Relaxed structures from a DFT study of adsorbed atomic O on the (111) surface of Al (Fm-3m); unreconstructed, with the B step (close-packed, with a triangular microfacet), on the vicinal (332) surface with terraces 13.1 Å wide, one O per 8.5 Å of step

They can include metastable forms, forms that only their symmetry keeps from distorting, and reference structures, such as a clean host or a free molecule. Many lattices were held, and may come from another functional.

A slab (81 Al and 1 O atoms), relaxed in PBEsol with the first 39 atoms held:
82
Lattice="8.522 0 0 0 13.3239 0 0 0 25.1" pbc="T T F"
Al 1.42 8.479 5.483
Al 4.261 8.479 5.483
Al 7.102 8.479 5.483
Al 0 10.901 5.911
Al 2.841 10.901 5.911
Al 5.681 10.901 5.911
Al 1.42 0 6.339
Al 4.261 0 6.339
Al 7.102 0 6.339
Al 0 2.423 6.768
Al 2.841 2.423 6.768
Al 5.681 2.423 6.768
Al 1.42 4.845 7.196
Al 4.261 4.845 7.196
Al 7.102 4.845 7.196
Al 0 7.268 7.624
Al 2.841 7.268 7.624
Al 5.681 7.268 7.624
Al 1.42 9.69 8.052
Al 4.261 9.69 8.052
Al 7.102 9.69 8.052
Al 0 12.113 8.481
Al 2.841 12.113 8.481
Al 5.681 12.113 8.481
Al 1.42 1.211 8.909
Al 4.261 1.211 8.909
Al 7.102 1.211 8.909
Al 0 3.634 9.337
Al 2.841 3.634 9.337
Al 5.681 3.634 9.337
Al 1.42 6.056 9.765
Al 4.261 6.056 9.765
Al 7.102 6.056 9.765
Al 0 8.479 10.194
Al 2.841 8.479 10.194
Al 5.681 8.479 10.194
Al 1.42 10.901 10.622
Al 4.261 10.901 10.622
Al 7.102 10.901 10.622
Al 0 13.316 11.04
Al 2.84 13.322 11.04
Al 5.682 13.322 11.04
Al 1.42 2.423 11.446
Al 4.261 2.425 11.436
Al 7.102 2.423 11.446
Al 2.841 4.85 11.907
Al 5.681 4.85 11.907
Al 0 4.85 11.906
Al 1.414 7.258 12.338
Al 4.261 7.26 12.334
Al 7.108 7.258 12.338
Al 2.839 9.673 12.742
Al 5.683 9.673 12.742
Al 0 9.674 12.751
Al 1.423 12.098 13.193
Al 4.261 12.117 13.158
Al 7.099 12.098 13.193
Al 0 1.183 13.588
Al 2.844 1.193 13.582
Al 5.677 1.193 13.582
Al 1.427 3.62 13.978
Al 4.261 3.606 13.987
Al 7.095 3.62 13.978
Al 2.846 6.09 14.546
Al 5.676 6.09 14.546
Al 0 6.116 14.554
Al 1.429 8.492 14.946
Al 4.261 8.485 14.914
Al 7.093 8.492 14.946
Al 2.871 10.87 15.289
Al 5.651 10.87 15.289
Al 0 10.815 15.378
Al 1.46 13.275 15.801
Al 4.261 13.261 15.77
Al 7.062 13.275 15.801
Al 0 2.371 16.096
Al 2.837 2.3 16.155
Al 5.685 2.3 16.155
O 0 12.33 16.436
Al 1.423 4.702 16.527
Al 4.261 4.675 16.534
Al 7.099 4.702 16.527

A slab (81 Al and 1 O atoms), relaxed in PBEsol with the first 39 atoms held:
82
Lattice="8.522 0 0 0 13.3239 0 0 0 25.1" pbc="T T F"
Al 1.42 8.479 5.483
Al 4.261 8.479 5.483
Al 7.102 8.479 5.483
Al 0 10.901 5.911
Al 2.841 10.901 5.911
Al 5.681 10.901 5.911
Al 1.42 0 6.339
Al 4.261 0 6.339
Al 7.102 0 6.339
Al 0 2.423 6.768
Al 2.841 2.423 6.768
Al 5.681 2.423 6.768
Al 1.42 4.845 7.196
Al 4.261 4.845 7.196
Al 7.102 4.845 7.196
Al 0 7.268 7.624
Al 2.841 7.268 7.624
Al 5.681 7.268 7.624
Al 1.42 9.69 8.052
Al 4.261 9.69 8.052
Al 7.102 9.69 8.052
Al 0 12.113 8.481
Al 2.841 12.113 8.481
Al 5.681 12.113 8.481
Al 1.42 1.211 8.909
Al 4.261 1.211 8.909
Al 7.102 1.211 8.909
Al 0 3.634 9.337
Al 2.841 3.634 9.337
Al 5.681 3.634 9.337
Al 1.42 6.056 9.765
Al 4.261 6.056 9.765
Al 7.102 6.056 9.765
Al 0 8.479 10.194
Al 2.841 8.479 10.194
Al 5.681 8.479 10.194
Al 1.42 10.901 10.622
Al 4.261 10.901 10.622
Al 7.102 10.901 10.622
Al 0 0.003 11.024
Al 2.843 13.322 11.028
Al 5.679 13.322 11.028
Al 1.42 2.432 11.438
Al 7.102 2.432 11.438
Al 4.261 2.44 11.453
Al 0 4.866 11.919
Al 2.838 4.868 11.915
Al 5.684 4.868 11.915
Al 4.261 7.276 12.326
Al 1.421 7.262 12.365
Al 7.101 7.262 12.365
Al 0 9.704 12.746
Al 2.846 9.697 12.738
Al 5.676 9.697 12.738
Al 1.434 12.129 13.157
Al 4.261 12.11 13.169
Al 7.088 12.129 13.157
Al 0 1.201 13.579
Al 2.844 1.198 13.586
Al 5.678 1.198 13.586
Al 1.422 3.598 14.001
Al 4.261 3.608 14.014
Al 7.1 3.598 14.001
Al 2.855 6.085 14.544
Al 5.667 6.085 14.544
Al 0 6.057 14.655
Al 1.476 8.556 14.946
Al 7.046 8.556 14.946
Al 4.261 8.494 14.952
Al 2.847 10.885 15.34
Al 5.675 10.885 15.34
Al 0 10.967 15.277
O 0 7.675 15.585
Al 1.436 13.277 15.753
Al 4.261 13.265 15.76
Al 7.086 13.277 15.753
Al 0 2.256 16.177
Al 2.855 2.291 16.16
Al 5.667 2.291 16.16
Al 1.441 4.596 16.572
Al 7.081 4.596 16.572
Al 4.261 4.665 16.561

A slab (81 Al and 1 O atoms), relaxed in PBEsol with the first 39 atoms held:
82
Lattice="8.522 0 0 0 13.3239 0 0 0 25.1" pbc="T T F"
Al 1.42 8.479 5.483
Al 4.261 8.479 5.483
Al 7.102 8.479 5.483
Al 0 10.901 5.911
Al 2.841 10.901 5.911
Al 5.681 10.901 5.911
Al 1.42 0 6.339
Al 4.261 0 6.339
Al 7.102 0 6.339
Al 0 2.423 6.768
Al 2.841 2.423 6.768
Al 5.681 2.423 6.768
Al 1.42 4.845 7.196
Al 4.261 4.845 7.196
Al 7.102 4.845 7.196
Al 0 7.268 7.624
Al 2.841 7.268 7.624
Al 5.681 7.268 7.624
Al 1.42 9.69 8.052
Al 4.261 9.69 8.052
Al 7.102 9.69 8.052
Al 0 12.113 8.481
Al 2.841 12.113 8.481
Al 5.681 12.113 8.481
Al 1.42 1.211 8.909
Al 4.261 1.211 8.909
Al 7.102 1.211 8.909
Al 0 3.634 9.337
Al 2.841 3.634 9.337
Al 5.681 3.634 9.337
Al 1.42 6.056 9.765
Al 4.261 6.056 9.765
Al 7.102 6.056 9.765
Al 0 8.479 10.194
Al 2.841 8.479 10.194
Al 5.681 8.479 10.194
Al 1.42 10.901 10.622
Al 4.261 10.901 10.622
Al 7.102 10.901 10.622
Al 2.843 13.321 11.047
Al 8.52 13.321 11.047
Al 5.681 0.003 11.057
Al 1.42 2.411 11.432
Al 4.268 2.42 11.456
Al 7.094 2.42 11.456
Al 2.857 4.87 11.892
Al 5.681 4.856 11.92
Al 8.506 4.87 11.892
Al 1.42 7.276 12.329
Al 4.258 7.27 12.326
Al 7.104 7.27 12.326
Al 0.002 9.687 12.751
Al 2.839 9.687 12.751
Al 5.681 9.679 12.757
Al 1.42 12.089 13.169
Al 4.261 12.11 13.191
Al 7.102 12.11 13.191
Al 0.002 1.189 13.613
Al 2.839 1.189 13.613
Al 5.681 1.19 13.642
Al 1.42 3.642 13.896
Al 4.253 3.601 14.007
Al 7.11 3.601 14.007
Al 0.002 6.086 14.542
Al 2.838 6.086 14.542
Al 5.681 6.082 14.534
Al 1.42 8.474 14.932
Al 4.269 8.469 14.931
Al 7.094 8.469 14.931
Al 2.852 10.844 15.338
Al 8.511 10.844 15.338
Al 5.681 10.847 15.351
Al 1.42 13.19 15.724
Al 4.264 13.243 15.803
Al 7.099 13.243 15.803
Al 2.915 2.27 16.194
Al 5.681 2.306 16.221
Al 8.448 2.27 16.194
Al 4.295 4.73 16.518
Al 7.067 4.73 16.518
Al 1.42 4.791 16.581
O 1.42 2.973 17.014

A slab (81 Al and 1 O atoms), relaxed in PBEsol with the first 39 atoms held:
82
Lattice="8.522 0 0 0 13.3239 0 0 0 25.1" pbc="T T F"
Al 1.42 8.479 5.483
Al 4.261 8.479 5.483
Al 7.102 8.479 5.483
Al 0 10.901 5.911
Al 2.841 10.901 5.911
Al 5.681 10.901 5.911
Al 1.42 0 6.339
Al 4.261 0 6.339
Al 7.102 0 6.339
Al 0 2.423 6.768
Al 2.841 2.423 6.768
Al 5.681 2.423 6.768
Al 1.42 4.845 7.196
Al 4.261 4.845 7.196
Al 7.102 4.845 7.196
Al 0 7.268 7.624
Al 2.841 7.268 7.624
Al 5.681 7.268 7.624
Al 1.42 9.69 8.052
Al 4.261 9.69 8.052
Al 7.102 9.69 8.052
Al 0 12.113 8.481
Al 2.841 12.113 8.481
Al 5.681 12.113 8.481
Al 1.42 1.211 8.909
Al 4.261 1.211 8.909
Al 7.102 1.211 8.909
Al 0 3.634 9.337
Al 2.841 3.634 9.337
Al 5.681 3.634 9.337
Al 1.42 6.056 9.765
Al 4.261 6.056 9.765
Al 7.102 6.056 9.765
Al 0 8.479 10.194
Al 2.841 8.479 10.194
Al 5.681 8.479 10.194
Al 1.42 10.901 10.622
Al 4.261 10.901 10.622
Al 7.102 10.901 10.622
Al 0 13.32 11.044
Al 2.835 13.316 11.036
Al 5.687 13.316 11.036
Al 1.414 2.419 11.442
Al 4.261 2.422 11.425
Al 7.108 2.419 11.442
Al 0 4.87 11.903
Al 2.84 4.866 11.907
Al 5.682 4.866 11.907
Al 1.415 7.26 12.348
Al 4.261 7.262 12.33
Al 7.107 7.26 12.348
Al 0 9.672 12.751
Al 2.842 9.674 12.761
Al 5.679 9.674 12.761
Al 1.417 12.078 13.181
Al 4.261 12.08 13.184
Al 7.105 12.078 13.181
Al 0 1.16 13.602
Al 2.842 1.155 13.56
Al 5.68 1.155 13.56
Al 1.424 3.585 13.966
Al 4.261 3.613 13.967
Al 7.098 3.585 13.966
Al 2.849 6.115 14.531
Al 5.673 6.115 14.531
Al 0 6.113 14.584
Al 1.427 8.499 14.937
Al 7.095 8.499 14.937
Al 4.261 8.49 14.958
Al 0 10.861 15.356
Al 2.837 10.857 15.359
Al 5.685 10.857 15.359
Al 4.261 13.228 15.761
Al 1.413 13.253 15.783
Al 7.109 13.253 15.783
Al 2.864 2.264 16.078
Al 5.658 2.264 16.078
Al 0 2.292 16.221
Al 1.513 4.65 16.472
Al 4.261 4.647 16.523
Al 7.009 4.65 16.472
O 0 3.886 17.219

A slab (81 Al and 1 O atoms), relaxed in PBEsol with the first 39 atoms held:
82
Lattice="8.522 0 0 0 13.3239 0 0 0 25.1" pbc="T T F"
Al 1.42 8.479 5.483
Al 4.261 8.479 5.483
Al 7.102 8.479 5.483
Al 0 10.901 5.911
Al 2.841 10.901 5.911
Al 5.681 10.901 5.911
Al 1.42 0 6.339
Al 4.261 0 6.339
Al 7.102 0 6.339
Al 0 2.423 6.768
Al 2.841 2.423 6.768
Al 5.681 2.423 6.768
Al 1.42 4.845 7.196
Al 4.261 4.845 7.196
Al 7.102 4.845 7.196
Al 0 7.268 7.624
Al 2.841 7.268 7.624
Al 5.681 7.268 7.624
Al 1.42 9.69 8.052
Al 4.261 9.69 8.052
Al 7.102 9.69 8.052
Al 0 12.113 8.481
Al 2.841 12.113 8.481
Al 5.681 12.113 8.481
Al 1.42 1.211 8.909
Al 4.261 1.211 8.909
Al 7.102 1.211 8.909
Al 0 3.634 9.337
Al 2.841 3.634 9.337
Al 5.681 3.634 9.337
Al 1.42 6.056 9.765
Al 4.261 6.056 9.765
Al 7.102 6.056 9.765
Al 0 8.479 10.194
Al 2.841 8.479 10.194
Al 5.681 8.479 10.194
Al 1.42 10.901 10.622
Al 4.261 10.901 10.622
Al 7.102 10.901 10.622
Al 0 0.014 11.036
Al 2.836 0.011 11.036
Al 5.686 0.011 11.036
Al 4.261 2.439 11.435
Al 1.414 2.441 11.451
Al 7.108 2.441 11.451
Al 0 4.896 11.938
Al 2.841 4.875 11.919
Al 5.681 4.875 11.919
Al 1.406 7.275 12.344
Al 4.261 7.282 12.332
Al 7.116 7.275 12.344
Al 0 9.7 12.743
Al 2.841 9.689 12.751
Al 5.681 9.689 12.751
Al 1.419 12.104 13.168
Al 4.261 12.101 13.17
Al 7.103 12.104 13.168
Al 0 1.187 13.587
Al 2.841 1.189 13.581
Al 5.681 1.189 13.581
Al 1.422 3.617 13.992
Al 4.261 3.603 13.996
Al 7.1 3.617 13.992
Al 2.845 6.096 14.536
Al 5.677 6.096 14.536
Al 0 6.186 14.766
Al 1.434 8.545 14.911
Al 4.261 8.503 14.93
Al 7.088 8.545 14.911
Al 0 10.897 15.35
Al 2.845 10.88 15.346
Al 5.677 10.88 15.346
Al 4.261 13.239 15.753
Al 1.423 13.262 15.757
Al 7.099 13.262 15.757
Al 2.857 2.248 16.164
Al 5.665 2.248 16.164
Al 0 2.265 16.191
Al 1.534 4.603 16.522
Al 6.988 4.603 16.522
Al 4.261 4.668 16.54
O 0 5.603 16.586

A slab (81 Al and 1 O atoms), relaxed in PBEsol with the first 39 atoms held:
82
Lattice="8.522 0 0 0 13.3239 0 0 0 25.1" pbc="T T F"
Al 1.42 8.479 5.483
Al 4.261 8.479 5.483
Al 7.102 8.479 5.483
Al 0 10.901 5.911
Al 2.841 10.901 5.911
Al 5.681 10.901 5.911
Al 1.42 0 6.339
Al 4.261 0 6.339
Al 7.102 0 6.339
Al 0 2.423 6.768
Al 2.841 2.423 6.768
Al 5.681 2.423 6.768
Al 1.42 4.845 7.196
Al 4.261 4.845 7.196
Al 7.102 4.845 7.196
Al 0 7.268 7.624
Al 2.841 7.268 7.624
Al 5.681 7.268 7.624
Al 1.42 9.69 8.052
Al 4.261 9.69 8.052
Al 7.102 9.69 8.052
Al 0 12.113 8.481
Al 2.841 12.113 8.481
Al 5.681 12.113 8.481
Al 1.42 1.211 8.909
Al 4.261 1.211 8.909
Al 7.102 1.211 8.909
Al 0 3.634 9.337
Al 2.841 3.634 9.337
Al 5.681 3.634 9.337
Al 1.42 6.056 9.765
Al 4.261 6.056 9.765
Al 7.102 6.056 9.765
Al 0 8.479 10.194
Al 2.841 8.479 10.194
Al 5.681 8.479 10.194
Al 1.42 10.901 10.622
Al 4.261 10.901 10.622
Al 7.102 10.901 10.622
Al 0.004 13.312 11.038
Al 2.836 13.312 11.038
Al 5.681 13.314 11.032
Al 1.42 2.42 11.433
Al 4.259 2.419 11.434
Al 7.103 2.419 11.434
Al 0.004 4.85 11.903
Al 2.836 4.85 11.903
Al 5.681 4.866 11.916
Al 1.42 7.251 12.326
Al 4.26 7.258 12.32
Al 7.103 7.258 12.32
Al 5.681 9.695 12.739
Al 2.844 9.68 12.765
Al 8.519 9.68 12.765
Al 1.42 12.105 13.182
Al 4.264 12.111 13.169
Al 7.098 12.111 13.169
Al -0.001 1.194 13.567
Al 2.841 1.194 13.567
Al 5.681 1.187 13.575
Al 1.42 3.623 13.981
Al 4.259 3.601 13.986
Al 7.103 3.601 13.986
Al 5.681 6.076 14.539
Al 2.848 6.091 14.559
Al 8.515 6.091 14.559
Al 1.42 8.432 14.94
Al 4.296 8.483 14.875
Al 7.067 8.483 14.875
Al 2.882 10.894 15.381
Al 5.681 10.859 15.359
Al 8.48 10.894 15.381
Al 1.42 13.32 15.713
Al 4.264 13.27 15.751
Al 7.098 13.27 15.751
O 1.42 9.944 16.008
Al 2.849 2.311 16.145
Al 5.681 2.298 16.145
Al 8.513 2.311 16.145
Al 1.42 4.677 16.537
Al 4.264 4.668 16.53
Al 7.098 4.668 16.53

A slab (81 Al and 1 O atoms), relaxed in PBEsol with the first 39 atoms held:
82
Lattice="8.522 0 0 0 13.3239 0 0 0 25.1" pbc="T T F"
Al 1.42 8.479 5.483
Al 4.261 8.479 5.483
Al 7.102 8.479 5.483
Al 0 10.901 5.911
Al 2.841 10.901 5.911
Al 5.681 10.901 5.911
Al 1.42 0 6.339
Al 4.261 0 6.339
Al 7.102 0 6.339
Al 0 2.423 6.768
Al 2.841 2.423 6.768
Al 5.681 2.423 6.768
Al 1.42 4.845 7.196
Al 4.261 4.845 7.196
Al 7.102 4.845 7.196
Al 0 7.268 7.624
Al 2.841 7.268 7.624
Al 5.681 7.268 7.624
Al 1.42 9.69 8.052
Al 4.261 9.69 8.052
Al 7.102 9.69 8.052
Al 0 12.113 8.481
Al 2.841 12.113 8.481
Al 5.681 12.113 8.481
Al 1.42 1.211 8.909
Al 4.261 1.211 8.909
Al 7.102 1.211 8.909
Al 0 3.634 9.337
Al 2.841 3.634 9.337
Al 5.681 3.634 9.337
Al 1.42 6.056 9.765
Al 4.261 6.056 9.765
Al 7.102 6.056 9.765
Al 0 8.479 10.194
Al 2.841 8.479 10.194
Al 5.681 8.479 10.194
Al 1.42 10.901 10.622
Al 4.261 10.901 10.622
Al 7.102 10.901 10.622
Al -0.001 0.007 11.043
Al 2.841 0.008 11.03
Al 5.682 0.007 11.043
Al 1.418 2.43 11.456
Al 4.263 2.43 11.456
Al 7.102 2.432 11.454
Al 2.841 4.859 11.885
Al 5.682 4.866 11.928
Al 8.521 4.866 11.928
Al 1.41 7.277 12.318
Al 4.271 7.277 12.318
Al 7.102 7.263 12.337
Al 2.841 9.685 12.746
Al 0 9.683 12.757
Al 5.681 9.683 12.757
Al 1.418 12.088 13.173
Al 4.263 12.088 13.173
Al 7.102 12.097 13.181
Al 0 1.181 13.604
Al 2.841 1.158 13.568
Al 5.681 1.181 13.604
Al 1.431 3.613 14.012
Al 4.25 3.613 14.012
Al 7.102 3.607 14.03
Al 2.841 6.108 14.425
Al 0.006 6.096 14.568
Al 5.675 6.096 14.568
Al 1.419 8.484 14.919
Al 4.263 8.484 14.919
Al 7.102 8.481 14.941
Al 2.841 10.846 15.348
Al 5.685 10.852 15.35
Al 8.518 10.852 15.35
Al 1.411 13.218 15.757
Al 4.271 13.218 15.757
Al 7.102 13.247 15.776
Al 2.841 2.212 16.105
Al 0.019 2.276 16.187
Al 5.662 2.276 16.187
Al 1.348 4.69 16.569
Al 4.334 4.69 16.569
Al 7.102 4.654 16.564
O 2.841 5.104 17.372
